DFT results

Pt3Fe (space group Cmmm); GGA-PBEsol; longest Fe bond length in the first coordination shell: 2.742 angstrom
MnFe3B4 (space group Pm), -1% biaxial strain in the (001) plane; GGA-PBEsol; longest Fe bond length in the first coordination shell: 2.146 angstrom; strain perpendicular to the (001) plane: 1.133 %